Calculated properties

r²SCAN gives CaLaRh4Sn2 [P-6m2] a mean Bader basin volume (Ca) of 13.4 Å³, a mean Bader basin volume (La) of 20.9 Å³, a mean Bader basin volume (Rh) of 21.6 Å³ and a mean Bader basin volume (Sn) of 21.8 Å³.
r²SCAN+U predicts that CoCuIrO₆ [P1̄] has a mean Bader basin volume (Cu) of 9.1 Å³, a mean Bader basin volume (Co) of 6.9 Å³, a mean Bader basin volume (Ir) of 10.3 Å³ and a mean Bader basin volume (O) of 10.7 Å³.
r²SCAN gives NbIr2Pt [P4/mmm] a mean Bader basin volume (Nb) of 11.2 Å³, a mean Bader basin volume (Ir) of 16.3 Å³ and a mean Bader basin volume (Pt) of 16.4 Å³.
r²SCAN+rVV10 gives BiCuS2 [R-3m] a mean Bader basin volume (Bi) of 22.1 Å³, a mean Bader basin volume (Cu) of 25.3 Å³ and a mean Bader basin volume (S) of 29.7 Å³.
r²SCAN gives B₃C₄La₄ [P2/m] a mean Bader basin volume (La) of 21.2 Å³, a mean Bader basin volume (B) of 9.0 Å³ and a mean Bader basin volume (C) of 19.1 Å³.
r²SCAN predicts that AgLa₃Sn [C2/m] has a mean Bader basin volume (La) of 28.5 Å³, a mean Bader basin volume (Ag) of 30.7 Å³ and a mean Bader basin volume (Sn) of 39.7 Å³.
r²SCAN gives Ge₃In₆La₇Ni₅ [P6̄] a mean Bader basin volume (La) of 23.3 Å³, a mean Bader basin volume (Ni) of 18.5 Å³, a mean Bader basin volume (In) of 26.6 Å³ and a mean Bader basin volume (Ge) of 24.2 Å³.
r²SCAN+U predicts that GeMnO₅Y [P1̄] has a mean Bader basin volume (Y) of 12.4 Å³, a mean Bader basin volume (Mn) of 8.0 Å³, a mean Bader basin volume (Ge) of 7.7 Å³ and a mean Bader basin volume (O) of 13.3 Å³.
r²SCAN+rVV10 gives Br₈Cs₂Ge₃ [C2/m] a mean Bader basin volume (Cs) of 39.2 Å³, a mean Bader basin volume (Ge) of 18.0 Å³ and a mean Bader basin volume (Br) of 39.1 Å³.
r²SCAN predicts that LaSiF7 [P21/m] has a mean Bader basin volume (La) of 17.4 Å³, a mean Bader basin volume (Si) of 2.3 Å³ and a mean Bader basin volume (F) of 13.8 Å³.
r²SCAN+U gives O₁₃P₂V₄ [P1] a mean Bader basin volume (V) of 7.2 Å³, a mean Bader basin volume (P) of 2.8 Å³ and a mean Bader basin volume (O) of 12.8 Å³.
r²SCAN predicts that hafnium indium carbide [R3m] has a mean Bader basin volume (Hf) of 14.5 Å³, a mean Bader basin volume (In) of 27.4 Å³ and a mean Bader basin volume (C) of 14.0 Å³.
r²SCAN gives FePdPtV [I4̄m2] a mean Bader basin volume (V) of 9.9 Å³, a mean Bader basin volume (Fe) of 11.3 Å³, a mean Bader basin volume (Pd) of 16.0 Å³ and a mean Bader basin volume (Pt) of 19.1 Å³.
r²SCAN predicts that Co₃RhZr₄ [R3̄m] has a mean Bader basin volume (Zr) of 14.2 Å³, a mean Bader basin volume (Co) of 18.3 Å³ and a mean Bader basin volume (Rh) of 23.4 Å³.
r²SCAN+rVV10 gives wurtzite mercuric sulfide a mean Bader basin volume (Hg) of 25.2 Å³ and a mean Bader basin volume (S) of 26.1 Å³.
r²SCAN+rVV10 predicts that CrGeNaS₃ [P2₁/m] has a mean Bader basin volume (Na) of 9.1 Å³, a mean Bader basin volume (Cr) of 9.7 Å³, a mean Bader basin volume (Ge) of 19.0 Å³ and a mean Bader basin volume (S) of 27.1 Å³.